[HSE06 on r²SCAN geometries] InSb (F-43m, no. 216), γ-line for a rigid shift of 1/2[1-10] on the (111) plane, shuffle set, 3% compressive strain normal to the slip plane, including work against the constant normal stress (remark: not checked against measurements; the cell has little or no gap): unstable stacking fault energy (also relaxed sideways) = 673 mJ/m²
[HISS + transition-state theory with r²SCAN prefactors] an O vacancy in amorphous In-Ga oxide (In:Ga = 1:1), 180-atom sample no. 1 (remark: a learned potential made the glass; not checked against measurements; the highest saddle's energy is only estimated): log10 of the defect's diffusivity in cm²/s (at 100 °C, Fermi level at the conduction band minimum, with trapping at charge 0) = -25.8, log10 of the defect's diffusivity in cm²/s (at 200 °C, Fermi level at the conduction band minimum, with trapping at charge 0) = -20.7, log10 of the defect's diffusivity in cm²/s (at 300 °C, Fermi level at the conduction band minimum, with trapping at charge 0) = -17.4, log10 of the defect's diffusivity in cm²/s (at 400 °C, Fermi level at the conduction band minimum, with trapping at charge 0) = -15.0
[ωB97X-D3(BJ)] gaseous MoF3⁻, quintet, anion of: molybdenum trifluoride (remark: a ground state's spin is unsure): Mo-F distance (center to ligand) = 1.989 Å, smallest F-Mo-F angle = 86 degrees, largest F-Mo-F angle = 137 degrees
[RPBE//rev-vdW-DF2] breakdown of Ir(CH2CHCH2)(CO)2 already adsorbed on iridium (111) into Ir(CO)2* and CH2CHCH2*: activation barrier from the adsorbed reactant = 1.04 eV
[HSE06] ordered Hf0.5Zr0.5O2 (Pc, no. 7), interstitial Ga (Ga_i) diffusion, an ordered alloy, path: the lowest for long-range travel along one line, charge +3 (remark: a rival form or path lies close; not checked against measurements): migration volume (positive if pressure raises the barrier) = -2.2 Å³, slope of the migration barrier with tensile biaxial strain in the (001) plane = 76 meV/%, slope of the migration barrier with tensile strain under uniaxial stress along [100] = 31 meV/%
[PBE0-D3(BJ)] gaseous VI: V-I distance (centre to ligand) = 2.577 Å, intrinsic atomic orbital charge on the central V = 0.55 e, Bader charge on the central V = 0.64 e
[HSE06 on r²SCAN geometries] amorphous InGaZnO4, Zn atom (bonded to 5 O at 1.93 to 2.25 Å), quenched sample no. 3, free of defects (remark: such values missed their lab check; a learned potential made the glass): quadrupole coupling C_Q of ⁶⁷Zn = -32.2 MHz
[PBE0-D3(BJ)//ωB97X-D3(BJ)] dissociative electron capture by gaseous HfCl3(NCO) to form the HfCl3⁻ anion and neutral NCO (remark: not checked against measurements): thermochemical threshold energy at 0 K = 4.21 eV